| crystal | symmetry | system | method | remark | result |
|---|---|---|---|---|---|
| Rb2PoCl6 | I4/m | (101) surface, 11.9 Å film | LDA | - | ionisation energy 7.02 eV |
| tetragonal InKRb2F6 | I4/m | Pb at the In position (PbIn), 1 of 4 replaced | evGW0@r²SCAN | - | calculated energy gap between occupied and unoccupied states 3.902 eV |
| monoclinic Mo8VTaSi6 | C2 | - | r²SCAN | - | unit-cell edge length a 10.81 Å; unit cell dimension b 9.641 Å; unit-cell edge length c 4.889 Å |
| Hf2N | Pnnm | (001) surface, 8.0 Å film | BEEF-vdW | doubtful: it includes the strain energy of another functional's geometry | surface energy γ 2.43 J m⁻² |
| trigonal AlCuPdY3Mg3 | P3 | neutral Pd-on-Mg antisite (PdMg), 27-site supercell, all Δμ = 0 relative to the elemental phases | GGA-PBEsol | - | defect formation energy -0.78 eV |
| Sc4ZrCu | P4/mmm | neutral Sc-on-Zr antisite, 24-atom cell, from the pure elements | r²SCAN | - | defect formation energy 0.12 eV |
| orthorhombic AgPd2Sr5 | Fmmm | neutral vacant Sr site (VSr) (3-fold site), 32-site supercell, all Δμ = 0 relative to the elemental phases | r²SCAN+SOC | doubtful: it includes the strain energy of another functional's geometry | defect formation energy 1.28 eV |
| rhombohedral AlGa2Ca4 | R-3m | - | GGA-PBEsol | - | density of states within about 0.4 eV of the Fermi energy 0.621 states/eV per atom |
| TaMnB4 | P6/mmm | - | GGA-PBEsol | - | density of states within about 0.4 eV of the Fermi energy 0.294 states/eV per atom; maximum atom-resolved spin moment 1.971 μB |
| Sc2CoSiGe | C2/m | (010) surface, 7.9 Å film | GAM | - | density of states within about 0.2 eV of the Fermi energy 1.006 states/eV per atom |
| orthorhombic ZnAuCsSe2 | Cmme | - | rev-vdW-DF2 | - | ΔHf -0.74 eV atom⁻¹ |
| monoclinic Zn5Au | P21/m | (001) facet, d_slab = 11.3 Å | r²SCAN+SOC | - | E_vac − EF 4.61 eV |
| Ga2Al3N5 | C2/m | neutral O interstitial, 40-atom cell, from the pure elements | PBEsol+D3 | doubtful: it includes the strain energy of another functional's geometry | defect formation energy 1.71 eV |
| trigonal GaZnAg | P3m1 | (11-20) facet, d_slab = 5.8 Å | r²SCAN | - | E_vac − EF 4.09 eV |
| tetragonal AuNb2 | P4/nmm | (100) facet, d_slab = 10.1 Å | r²SCAN+rVV10 | - | calculated energy gap 0.00 eV |
| triclinic In2Ag4B2PSe7 | P1 | middle dopant–dopant configuration | HSE | doubtful: it includes the strain energy of another functional's geometry | E_int of the pair (< 0 for attraction) -0.465 eV |
| monoclinic GaIn3Sc2N6 | C2/m | (100) facet, d_slab = 14.4 Å | HISS+SOC | - | calculated min. direct gap 0.687 eV |
| tetragonal Pd4WV | P4/mmm | - | OFR2 | - | density of states within about 0.4 eV of the Fermi energy 0.861 states/eV per atom |
| trigonal Ag2Pd7 | P-31m | - | SevenNet-l3i5 (machine-learned potential) | - | elastic stiffness c44 38.25 GPa; Poisson's ratio (Voigt–Reuss–Hill average) 0.362; polycrystalline longitudinal elastic wave velocity vl 4.353 km s⁻¹; aggregate shear-wave velocity VS 2.023 km s⁻¹; Debye temperature from elastic wave velocities 269.7 K |
| Y3ZnGa2 | P-3m1 | (10-10) surface, 8.6 Å film | r²SCAN | - | density of states within about 0.2 eV of the Fermi energy 0.615 states/eV per atom |
| orthorhombic CdSiAsP | I212121 | neutral vacant P site (VP), 32-site supercell, all Δμ = 0 relative to the elemental phases | SevenNet-l3i5 (machine-learned potential) | - | defect formation energy 2.00 eV |
| monoclinic Ga3Y5Ge | Cm | - | r²SCAN | - | density of states within about 0.4 eV of the Fermi energy 0.653 states/eV per atom; energy of mixing ΔE_mix (reference states: Y5Ga4 and Y5Ge4, both in space group C2/m) -7.734 meV per atom |
| hexagonal Hf5Si3 | P63/mcm | Sb at the Hf position (SbHf) (15-fold site), 1 of 20 replaced | rev-vdW-DF2 | doubtful: it includes the strain energy of another functional's geometry | ΔE_sub 3.04 eV |
| monoclinic ordered GaAs0.25Sb0.75 | Cm | Al at the Ga position (AlGa) (site 2 of 6), 3.12% Al doping | GGA-PBEsol | - | calculated energy gap between occupied and unoccupied states 0.031 eV |